{"formula": "InGaZnO4", "sg": "P2/m", "case": "Li on Zn's site next to a vacancy of O, Ga and Zn ordered in rows, charge +1, on the O site with 1 Zn at 1.98 Å and 3 In at 2.15 to 2.17 Å, atom: In with 5 O at 2.10 to 2.21 Å, 2.4 Å from the defect", "xc": "r2SCAN ΔSCF", "remark": "such values missed their lab check, which had only other elements", "core-level In 3d binding-energy shift (relative to the same site in the perfect crystal) [eV]": 0.72, "core-level In 3d binding-energy shift (relative to the mean over In's sites in the perfect crystal) [eV]": 0.70, "initial-state part of the In 3d shift (relative to the same site in the perfect crystal) [eV]": 0.79, "final-state (screening) part of the In 3d shift (relative to the same site in the perfect crystal) [eV]": -0.07}